Simulation summary

Task: estimate the DFT-r2SCAN result for Co3IrGe4 (Pm).
Answer: near-Fermi-level density of states (DOS, window half-width ≈ 0.4 eV) 0.613 states/eV per atom, Γ-point frequency of the computational cell's topmost phonon branch 301.8 cm⁻¹ and formation energy referenced to the Pnma phases of CoGe and IrGe 2.926 meV/atom

Task: estimate the rVV10 result for Zr2SnPtSe8 (P3m1) (+2% equibiaxial strain in (0001)).
Answer: near-Fermi-level density of states (DOS, window half-width ≈ 0.4 eV) 0.209 states/eV per atom, E(ε) − E(0) 7.584 meV/atom and average in-plane stress (tensile positive) 2.333 GPa

Q: What does BEEF-vdW give for Zr2Pt2S2Te5Se (Cm)?
A: The near-Fermi-level density of states (DOS, window half-width ≈ 0.4 eV) is 0.291 states/eV per atom.

Task: estimate the r²SCAN+SOC result for NbZr5C6 (P-3m1).
Answer: near-Fermi-level density of states (DOS, window half-width ≈ 0.4 eV) 0.205 states/eV per atom

Q: What does DFT-r2SCAN give for ordered Sr0.5Ca0.5AuSb (Cm)?
A: The near-Fermi-level density of states (DOS, window half-width ≈ 0.4 eV) is 0.235 states/eV per atom and the Γ-point frequency of the computational cell's topmost phonon branch is 180.1 cm⁻¹.

Task: estimate the DFT-HSE06 result for TiSe (P4/mmm).
Answer: near-Fermi-level density of states (DOS, window half-width ≈ 0.4 eV) 0.256 states/eV per atom

Task: estimate the DFT-r2SCAN result for Sn4Se3S3 (P2/m).
Answer: near-Fermi-level density of states (DOS, window half-width ≈ 0.4 eV) 0.359 states/eV per atom

Q: What does vdW-DF3-opt2 give for Ga2InNSbAs (Cm)?
A: The near-Fermi-level density of states (DOS, window half-width ≈ 0.4 eV) is 0.073 states/eV per atom.

Task: estimate the DFT (LDA) result for Ca2AlSn3Ge4 (Cm).
Answer: near-Fermi-level density of states (DOS, window half-width ≈ 0.4 eV) 0.228 states/eV per atom

Task: estimate the AM05 result for Ca2LaAlO (P4/mmm).
Answer: near-Fermi-level density of states (DOS, window half-width ≈ 0.4 eV) 0.376 states/eV per atom

Task: estimate the DFT-HSE06 result for Mg6IrRh2Cu3 (C2/m).
Answer: near-Fermi-level density of states (DOS, window half-width ≈ 0.4 eV) 0.269 states/eV per atom

Q: What does DFT-HSE06 give for Ga5In3N6As2 (P3m1)?
A: The near-Fermi-level density of states (DOS, window half-width ≈ 0.4 eV) is 0.077 states/eV per atom.